Computed values

The Se_F defect (next to 1 Hf and 1 Li) in Li2CaHfF8 in No. 82 (1 in 32) was studied in r2SCAN+rVV10 (remark: doubtful: it includes the strain energy of another functional's geometry), where its energy of substitution equals 7.12 eV.